Computed values

AgAu4Zn2Si (space group R-3m) by r²SCAN -> modulus of rigidity 12.7 GPa, tensile modulus 36.5 GPa, Poisson's ratio 0.44, density ρ 13 g/cm³, K 98.6 GPa, universal elastic anisotropy index 2.0
BiAuO3 (space group Pbcm) by r²SCAN -> modulus of rigidity 35.8 GPa, tensile modulus 94.7 GPa, Poisson's ratio 0.32, density ρ 10.2 g/cm³, K 78.0 GPa, universal elastic anisotropy index 1.4
Pt6PdCa2SrB2 (space group R-3m) by r²SCAN -> modulus of rigidity 63.0 GPa, tensile modulus 165 GPa, Poisson's ratio 0.31, density ρ 12.1 g/cm³, K 142 GPa, universal elastic anisotropy index 0.56
Hg3TeS2 (space group Cc) by r²SCAN+rVV10 -> modulus of rigidity 12.9 GPa, tensile modulus 35.9 GPa, Poisson's ratio 0.39, density ρ 7.75 g/cm³, K 53.5 GPa, universal elastic anisotropy index 1.5
IrRuNiV (space group Pmmm) by r²SCAN -> modulus of rigidity 163 GPa, tensile modulus 413 GPa, Poisson's ratio 0.27, density ρ 13.1 g/cm³, K 296 GPa, universal elastic anisotropy index 0.64
Hg2AgBS4 (space group Pmn21) by r²SCAN -> modulus of rigidity 21.5 GPa, tensile modulus 58.3 GPa, Poisson's ratio 0.36, density ρ 6.46 g/cm³, K 67.0 GPa, universal elastic anisotropy index 0.18
Rh9Zr3Y3Si2 (space group P-62m) by r²SCAN -> modulus of rigidity 70.0 GPa, tensile modulus 184 GPa, Poisson's ratio 0.31, density ρ 8.61 g/cm³, K 164 GPa, universal elastic anisotropy index 0.02
Ni2SeS (space group Cmm2) by r²SCAN -> modulus of rigidity 21.3 GPa, tensile modulus 55.5 GPa, Poisson's ratio 0.31, density ρ 5.45 g/cm³, K 47.4 GPa, universal elastic anisotropy index 0.07
ZrHfSbAs (space group P63mc) by r²SCAN -> modulus of rigidity 64.3 GPa, tensile modulus 163 GPa, Poisson's ratio 0.27, density ρ 8.79 g/cm³, K 117 GPa, universal elastic anisotropy index 1.1
Mg3Y2La (space group P4/mmm) by r²SCAN -> modulus of rigidity 18.4 GPa, tensile modulus 47.5 GPa, Poisson's ratio 0.29, density ρ 3.72 g/cm³, K 38.0 GPa, universal elastic anisotropy index 4.9
MgLa6Ca (space group C2/m) by r²SCAN -> modulus of rigidity 13.6 GPa, tensile modulus 33.6 GPa, Poisson's ratio 0.23, density ρ 5.11 g/cm³, K 20.9 GPa, universal elastic anisotropy index 1.4
C30H32N6NiO4P2S4 (space group P-1) by r²SCAN+rVV10 -> modulus of rigidity 4.8 GPa, tensile modulus 12.6 GPa, Poisson's ratio 0.31, density ρ 1.56 g/cm³, K 9.4 GPa, universal elastic anisotropy index 5.3
In2ZnPt9 (space group P4/mmm) by r²SCAN -> modulus of rigidity 69.8 GPa, tensile modulus 190 GPa, Poisson's ratio 0.36, density ρ 18.1 g/cm³, K 225 GPa, universal elastic anisotropy index 0.49
Pd2BiSb (space group P-6m2) by r²SCAN -> modulus of rigidity 28.4 GPa, tensile modulus 78.2 GPa, Poisson's ratio 0.38, density ρ 10.4 g/cm³, K 107 GPa, universal elastic anisotropy index 0.76
CsRb2KTe2O6 (space group P321) by r²SCAN -> modulus of rigidity 10.0 GPa, tensile modulus 26.3 GPa, Poisson's ratio 0.31, density ρ 4.06 g/cm³, K 22.7 GPa, universal elastic anisotropy index 0.46
MoYGe3 (space group P63/mmc) by r²SCAN -> modulus of rigidity 48.3 GPa, tensile modulus 128 GPa, Poisson's ratio 0.33, density ρ 7.08 g/cm³, K 123 GPa, universal elastic anisotropy index 0.73
Fe2YGeSi (space group I4mm) by r²SCAN -> modulus of rigidity 66.6 GPa, tensile modulus 169 GPa, Poisson's ratio 0.27, density ρ 6.20 g/cm³, K 120 GPa, universal elastic anisotropy index 0.33
Ba4SbS2 (space group Cmcm) by r²SCAN+rVV10 -> modulus of rigidity 17.5 GPa, tensile modulus 44.6 GPa, Poisson's ratio 0.28, density ρ 4.55 g/cm³, K 33.1 GPa, universal elastic anisotropy index 0.68
NbV2C (space group Cmcm) by r²SCAN -> modulus of rigidity 153 GPa, tensile modulus 383 GPa, Poisson's ratio 0.25, density ρ 7.25 g/cm³, K 256 GPa, universal elastic anisotropy index 0.06
CdO (space group P3m1) by r²SCAN -> modulus of rigidity 16.3 GPa, tensile modulus 46.5 GPa, Poisson's ratio 0.43, density ρ 6.54 g/cm³, K 106 GPa, universal elastic anisotropy index 0.10; vs experiment: CdO (Fm-3m): density = 8.15 g/cm³ (293 K, crystalline); CdO (halite, Fm-3m): bulk modulus = 148 GPa (static compression)
Al2CrV5 (space group I4/mmm) by r²SCAN -> modulus of rigidity 97.5 GPa, tensile modulus 242 GPa, Poisson's ratio 0.24, density ρ 5.50 g/cm³, K 154 GPa, universal elastic anisotropy index 0.17
YRuSn (space group P4/nmm) by r²SCAN -> modulus of rigidity 41.4 GPa, tensile modulus 108 GPa, Poisson's ratio 0.30, density ρ 7.50 g/cm³, K 88.6 GPa, universal elastic anisotropy index 1.8
C12H12CdCl2N2 (space group C2/c) by r²SCAN+rVV10 -> modulus of rigidity 5.8 GPa, tensile modulus 15.4 GPa, Poisson's ratio 0.33, density ρ 1.97 g/cm³, K 14.7 GPa, universal elastic anisotropy index 3.1
In4PdRh2 (space group I4/mmm) by r²SCAN -> modulus of rigidity 46.0 GPa, tensile modulus 124 GPa, Poisson's ratio 0.34, density ρ 9.76 g/cm³, K 132 GPa, universal elastic anisotropy index 1.2